Simulation summary

We ran DFT (r2SCAN) on the neutral point defect V$_{In}$ in copper indium aluminum oxide (Cu$_2$InAlO$_4$) in C2/m ((001) biaxial strain ε = -0.5% (indexed on the ordered crystal's axes), 32 atoms per cell) and found that its theoretical largest energy gap near the Fermi level is 1.376 eV and its theoretical energy gap between occupied and unoccupied states is 0.000 eV.
We ran revPBE on a (0001) slab of Mo-Pb compound MoPb$_2$ in P6$_4$22 (thickness t = 10.1 Å) (remark: doubtful: it includes the strain energy of another functional's geometry) and found that its surface energy σ is -0.24 J/m².
When GeN$_8$Si$_3$Zr$_2$ in C2/m is calculated with MACE-MPA-0 (machine-learned potential), the θ$_D$ from elastic constants is 717.3 K.
We ran SevenNet-0+D3(BJ) (machine-learned potential) on the neutral point defect V$_{O}$ in barium titanium tin oxide (Ba$_2$TiSnO$_6$) in Fm$\bar{3}$m (30 atoms per supercell, pure elements as reference) and found that its E$_{form}$ is 3.88 eV.
We ran r2SCAN+rVV10 on the neutral point defect Sb$_{Ge}$ (site 2 of 2) in Ge$_2$SbScTe$_5$ in P3m1 (36 atoms per supercell, pure elements as reference) (remark: doubtful: it includes the strain energy of another functional's geometry) and found that its E$_{form}$ is 0.58 eV.
We ran LAK on the point defect Te$_{P}$ (site 4 of 6) in Al$_4$AsP$_3$ in R3m (doped with 16.7% tellurium) (remark: doubtful: the moment doesn't fit the electron count, so bands are partly filled on this k-mesh) and found that its cell spin magnetic moment is 0.511 μ_B and its maximum spin magnetic moment on a single atom is 0.040 μ_B.
We ran DFT (r2SCAN) on SiC in P63/mmc and found that its DOS near E$_F$ (about ±0.2 eV) is 0.090 states/eV per atom.
We ran MACE-MPA-0 (machine-learned potential) on a (110) slab of cubic diamond (C) (H-capped slab of thickness 6.3 Å) and found that its surface formation energy with respect to the bulk and H$_2$ molecules is -1.553 J/m².